Calculated properties

[HSE06] C4H13GaN2 [P-1, no. 2]: calculated direct gap E_g^dir = 5.45 eV, calculated band gap with SOC = 5.45 eV